Within r2SCAN on HSE06 geometries, a F-for-O substitution paired with an Al-for-La substitution in hexagonal lanthana (charge 0, spin 1/2, on the O site with 6 La at a mean 2.73 Å, about C1 symmetry, nucleus: La with 7 O at 2.33 to 2.74 Å, 3.86 Å from the atom with the most spin) (remark: the cell is far too small for this state; the isotropic part lacks core polarization) is found to have a ¹³⁹La isotropic hyperfine coupling constant of 20.5 MHz and a lanthanum-139 axial hyperfine parameter b (with A∥ = a + 2b) of -0.36 MHz.
Within r2SCAN on HSE06 geometries, La on Zr's site next to Ta on Zr's site in monoclinic ZrO2 [P21/c] (charge -1, spin 1/2, about C1 symmetry, nucleus: La with 7 O at 2.27 to 2.46 Å, part of the defect, 3.38 Å from the atom with the most spin) (remark: hardly checked against measurements for such a metal; the isotropic part lacks core polarization) is found to have a ¹³⁹La isotropic hyperfine coupling constant of -1.17 MHz and a lanthanum-139 axial hyperfine parameter b (with A∥ = a + 2b) of 0.57 MHz.
A W-for-Hf substitution paired with a La-for-Zr substitution in HZO [#7] (polar orthorhombic phase, Hf and Zr in alternate (001) planes, charge -2, spin 3/2, about C1 symmetry, nucleus: La with 8 O at 2.21 to 2.83 Å, part of the defect, 3.65 Å from the atom with the most spin) was studied in r2SCAN on HSE06 geometries (remark: hardly checked against measurements for such a metal; the isotropic part lacks core polarization), where its ¹³⁹La isotropic hyperfine coupling constant equals -0.46 MHz and its lanthanum-139 axial hyperfine parameter b (with A∥ = a + 2b) equals -0.25 MHz.